Calculated properties

Y2IrSe5 (P21/m) was studied in r2SCAN+rVV10, where its heat of formation equals -1.39 eV per atom.
CrS₄Zn₂ (Pmn2₁) was studied in r2SCAN+rVV10, where its heat of formation equals -0.84 eV per atom.
Within r2SCAN+U, CrO₄Ti (Pna2₁) is found to have a heat of formation of -2.63 eV per atom.
Within r²SCAN, CuGa₂N₄V (P222₁) is found to have a heat of formation of -0.57 eV per atom.
Within r2SCAN+rVV10, Sr2CdO2I2 (P21/c) is found to have a heat of formation of -2.10 eV per atom.
Within r²SCAN, AgSiZr₂ (I4/mcm) is found to have a heat of formation of -0.39 eV per atom.
rocksalt CTh was studied in r²SCAN, where its heat of formation equals -0.41 eV per atom. Experiment gives it a formation enthalpy of -123.8 kJ/mol (face-centred cubic, 298 K).
Mo₅Si₂ (P1̄) was studied in r²SCAN, where its heat of formation equals -0.29 eV per atom.
B₂O₆RhY (C2/c) was studied in r²SCAN, where its heat of formation equals -2.52 eV per atom.
Within r²SCAN, NaS₂V (I4̄2d) is found to have a heat of formation of -1.19 eV per atom.
Within r²SCAN, fluorite-type AuGa₂ is found to have a heat of formation of -0.22 eV per atom.
CaAl4As4S (P3m1) was studied in r²SCAN, where its heat of formation equals -0.96 eV per atom.
Within r2SCAN+rVV10, PNTe (P-1) is found to have a heat of formation of -0.15 eV per atom.
Within r2SCAN+U, FeCrTi2Si2O10 (C2) is found to have a heat of formation of -2.84 eV per atom.
AsCs₅I₃K (Pmc2₁) (without spin polarization) was studied in r²SCAN, where its heat of formation equals -1.20 eV per atom.
Within GGA-PBEsol, CoMoN₂ (P6₃/mmc) is found to have a heat of formation of -0.32 eV per atom.
V2PdAu2 (C2/m) (no spin) was studied in r²SCAN, where its heat of formation equals -0.04 eV per atom.
Within r²SCAN, CaO₄Sc₂ (Pnma) is found to have a heat of formation of -3.69 eV per atom.
N₂O₇W (P1̄) was studied in r2SCAN+rVV10, where its heat of formation equals -1.05 eV per atom.
AlFO₂Sr (P31c) was studied in r²SCAN, where its heat of formation equals -3.46 eV per atom.
AsTaTe (Immm) was studied in r²SCAN, where its heat of formation equals -0.38 eV per atom.
Within r²SCAN, AlHoTi₂ (Pbcm) is found to have a heat of formation of -0.25 eV per atom.
Within r2SCAN+rVV10, Cu2Ge2Te3 (Imm2) is found to have a heat of formation of -0.06 eV per atom.
GaSb₂Sc (P6̄m2) was studied in r2SCAN+rVV10, where its heat of formation equals -0.37 eV per atom.